Task: estimate the r2SCAN+rVV10 result for C14H18ClNO2 in P-1.
Answer: effective mass m_n* for electrons 2° away from the a axis 1.2 m₀ and effective electron mass along a direction 10° from [010] 5.8 m₀

Q: What does DFT (r2SCAN) give for Nb5Sb in Cmmm?
A: The intraband plasma frequency is 3.59 eV, the r.m.s. Fermi speed is 3.31 ×10⁵ m/s, the resistivity–mean free path product (ρλ) is 14.6 ×10⁻¹⁶ Ω m², the lowest free-carrier plasma energy is 3.21 eV, the maximum plasma energy ħω_p is 4.25 eV and the product of resistivity and electron mean free path along the most favourable axis is 11.5 ×10⁻¹⁶ Ω m².

Q: What does DFT (r2SCAN) give for AlCr3C in Pm-3m?
A: The unscreened free-electron (Drude) plasma energy is 3.05 eV, the lowest plasmon energy ħω_pl is 16.20 eV, the total solar absorptance of an opaque surface is 51 %, the VLT (10 nm film) is 23 % and the ⟨ε_2^inter⟩ (800–2500 nm) is 13.

Task: estimate the DFT (r2SCAN) result for Sr2YPt4Zn3 in P-4m2.
Answer: L* 79, CIE a* 0.00, CIELAB b* 10 and chroma in the CIE L*a*b* colour space 10

Q: What does DFT (r2SCAN) give for Pd5CoTi6 in C2/m?
A: The occupation n_3d per Ti atom is 2.8, the band center ε_3d − E_F of occupied Ti states is -1.94 eV, the occupation n_3d per Co atom is 7.8, the band center ε_3d − E_F of occupied Co states is -2.42 eV, the occupation n_4d per Pd atom is 9.2 and the band center ε_4d − E_F of occupied Pd states is -3.96 eV.

Q: What does r2SCAN+U give for Sc2MnMgO6 in R-3?
A: The incompressibility is 144 GPa.

Q: What does DFT (r2SCAN) give for FeHfSc2 in Cmcm?
A: The occupation n_3d per Sc atom is 1.9, the band center ε_3d − E_F of occupied Sc states is -1.36 eV, the occupation n_5d per Hf atom is 3.2, the band center ε_5d − E_F of occupied Hf states is -1.49 eV, the occupation n_3d per Fe atom is 6.9 and the band center ε_3d − E_F of occupied Fe states is -2.00 eV.

Task: estimate the r2SCAN+U+rVV10 result for Co2KCl6 in C2/c.
Answer: E_form -1.08 eV/atom

Task: estimate the DFT (r2SCAN) result for AgZrO5P in C2/c.
Answer: C44 7.4 GPa, C55 78.4 GPa, C66 33.9 GPa, C15 27.3 GPa, C25 -0.9 GPa and C35 -25.1 GPa

Task: estimate the DFT (r2SCAN) result for Ga5Rh6Ta in Cmmm.
Answer: E_form -0.70 eV/atom

Q: What does DFT (r2SCAN) give for In2Pd2Mg in P-3m1?
A: The intraband plasma frequency is 6.57 eV, the r.m.s. Fermi speed is 10.0 ×10⁵ m/s, the resistivity–mean free path product (ρλ) is 11.7 ×10⁻¹⁶ Ω m², the lowest free-carrier plasma energy is 6.50 eV, the maximum plasma energy ħω_p is 6.72 eV and the product of resistivity and electron mean free path along the most favourable axis is 11.4 ×10⁻¹⁶ Ω m².

Task: estimate the DFT (r2SCAN) result for Sr2Ca3Ga2 in C2/m.
Answer: density of states at the Fermi energy 0.83 per eV per atom

Q: What does DFT (r2SCAN) give for Sn4InMg5 in P4/mmm?
A: The closest Mg–In contact distance is 3.13 Å and the closest Mg–Sn contact distance is 3.13 Å.

Q: What does DFT (r2SCAN) give for Fe17Gd2C3 in R-3m?
A: The gadolinium 5d density of states at the Fermi energy per eV per gadolinium atom is 0.43, the gadolinium 4f density of states at the Fermi energy per eV per gadolinium atom is 0.041, the iron 3d density of states at the Fermi energy per eV per iron atom is 0.40 and the carbon 2p density of states at the Fermi energy per eV per carbon atom is 0.55.

Task: estimate the DFT (r2SCAN) result for Ba3Pt3Zn2 in Cmcm.
Answer: bulk resistivity times mean free path along the axis where the product is largest 38.4 ×10⁻¹⁶ Ω m²

Q: What does DFT (r2SCAN) give for PdIr3Sc4 in P4/mmm?
A: The real permittivity ε′ at 633 nm is -8.0 and the imaginary relative permittivity (2nk) at 633 nm is 13.